First-principles data

When an As_S center in pyrite-type RuS₂ (substituted fraction x = 1/16) is calculated with DFT (r2SCAN), the energy of substitution is 1.33 eV. When a neutral V_W center (site 2 of 2) in W₃Pt₁₁ in #6 (28-atom supercell, Pt-rich conditions) is calculated with PET-MAD-S 1.6 (machine-learned potential), the formation enthalpy is 1.18 eV. When a neutral V_Si center in BaSi in #62 (32-atom supercell, Si-rich conditions) is calculated with r²SCAN+SOC, the formation enthalpy is 1.67 eV. When a Se_Br center in Cs₂TlTiBr₆ in #139 (substituted fraction x = 1/18) is calculated with hybrid DFT (HSE06) (remark: doubtful), the calculated largest gap near E_F is 2.331 eV. We ran hybrid DFT (HSE06) on a B2 YbIr(110) slab (9.3 Å thin film) (remark: doubtful: it includes the strain energy of another functional's geometry) and found that its specific surface energy is 1.23 J/m^2. When HfZr₅P₂As₂ in #8 is calculated with hybrid DFT (HSE06), the density of states within about 0.4 eV of the Fermi energy is 0.392 states/eV per atom and the alloy formation enthalpy from the Cmcm parent compounds Hf₃PAs and Zr₃PAs is 2.331 meV per atom. When a neutral V_Ba center in BaTiH₄ in #166 (pure-element reservoirs, 42-atom supercell) is calculated with hybrid DFT (HSE06) (remark: doubtful: it includes the strain energy of another functional's geometry), the formation enthalpy is -4.53 eV. We ran r²SCAN+SOC on a Sc₂InN₃(010) slab in #59 (4.5 Å thin film) and found that its VBM depth below vacuum is 3.95 eV. When the (100) surface of TiNb7 in I4/mmm (11.5 Å film) is calculated with HSEsol, the electron work function is 4.74 eV. We ran DFT (r2SCAN) on a neutral Nᵢ center in Mg₂TiSn in #123 (pure-element reservoirs, 32-atom supercell) and found that its formation enthalpy is -2.41 eV. When MnCr₂O₈ in #147 is calculated with r²SCAN+rVV10 (remark: doubtful), the direction-averaged hole mass m_h (harmonic mean) is 3.991 m0. When NpOS in #129 is calculated with PBEsol+SOC, the largest local magnetic moment (spin contribution) is 2.765 μB and the maximum magnitude of the site-projected orbital moment is 2.925 μB. We ran DFT (PBEsol) on MnCoPtGa in #216 and found that its calculated bandgap is 0.00 eV. We ran DFT (r2SCAN) on the (110) surface of TaMn5Al4 in P4/mmm (8.4 Å film) and found that its net spin moment is 1.48 Bohr magnetons per atom. We ran v2-sregTM on Co₂Al₃ in #139 and found that its net spin moment is 0.23 Bohr magnetons per atom. When Au₃InSbBi in #11 is calculated with HLE17, the calculated bandgap is 0.00 eV. When a neutral V_N center (site 3 of 5) in InGa₃AlN₅ in #160 (pure-element reservoirs, 40-atom supercell) is calculated with MACE-MPA-0 (machine-learned potential), the formation enthalpy is 3.27 eV. When an O_F center in RbScHgF₆ in #149 (x_O = 2.78%) is calculated with hybrid DFT (HSE06), the calculated largest gap near E_F is 3.234 eV, the calculated electronic gap between occupied and empty levels is 3.234 eV, the net magnetic moment of the simulation cell (spin only) is 1 μB and the largest local magnetic moment (spin contribution) is 0.895 μB. We ran r²SCAN+SOC on a B_C center in Hf₂ZnC in #194 (substituted fraction x = 1/8) (remark: doubtful: it includes the strain energy of another functional's geometry) and found that its energy of substitution is 1.40 eV. We ran DFT (LDA) on a Ru₂CoNi(112̄0) slab in #187 (7.8 Å thin film) and found that its density of states within about 0.2 eV of the Fermi energy is 1.639 states/eV per atom, its spin polarisation of the electronic states near the Fermi level is 2.34 % and its largest local magnetic moment (spin contribution) is 1.462 μB. When a Mg₂In₇(0001) slab in #162 (14.6 Å thin film) is calculated with BEEF-vdW (remark: doubtful: it includes the strain energy of another functional's geometry), the specific surface energy is 0.35 J/m^2. When a MnFe₂Ni(100) slab in #139 (3.5 Å thin film) is calculated with MEAM (force field), the specific surface energy is 2.02 J/m^2. We ran DFT (PBEsol) on Be₃HgTe₃S in #160 and found that its ΔH_f is -0.33 eV atom⁻¹. We ran DFT (r2SCAN) on β-Sn3N4 in P63/m and found that its average volume per atom is 16.7 A^3/atom. We ran DFT (PBEsol) on a Ta_Zn center (site 2 of 8) in ZnS in #156 (substituted fraction x = 1/24) (remark: doubtful) and found that its energy of substitution is 3.45 eV. When a Ge_Sb center (site 1 of 2) in In₆AlP₅Sb₂ in #1 (substituted fraction x = 1/4) is calculated with DFT (LDA) (remark: doubtful: it includes the strain energy of another functional's geometry), the energy of substitution is 0.50 eV. When La₄AlInO in #107 is calculated with DFT (r2SCAN), the average volume per atom is 29.8 A^3/atom. When a neutral V_N center (next to 3 Sc and 3 Y) in Y₃Sc₂InN₆ in #164 (48 atoms/cell) is calculated with r²SCAN+D3(BJ)-ATM, the calculated largest gap near E_F is 0.558 eV and the calculated electronic gap between occupied and empty levels is 0.000 eV. When HfPt₃Se₈ in #12 is calculated with HSE06+D3, the average volume per atom is 23.2 A^3/atom. When Sb2Te2SeS in P-1 is calculated with PET-OMAD-S+D3(BJ) (machine-learned potential), the shear modulus (VRH average) is 14.45 GPa, the isotropic Young's modulus in the Voigt–Reuss–Hill (VRH) scheme is 38.69 GPa, the largest normal-mode wavenumber at the simulation cell's Brillouin-zone center is 286.7 cm⁻¹, the VRH Poisson's ratio is 0.338, the isotropic aggregate V_P is 3.013 km/s and the speed of sound (shear waves, polycrystal) is 1.489 km/s. We ran MACE-MPA-0 (machine-learned potential) on a neutral Si_Ge center (next to 3 Si and 1 Sn) in SnSi₂Ge₃ in #186 (pure-element reservoirs, 36-atom supercell) and found that its formation enthalpy is 0.02 eV. We ran DFT (PBEsol) on Heusler PrAu₂In and found that its calculated bandgap is 0.00 eV.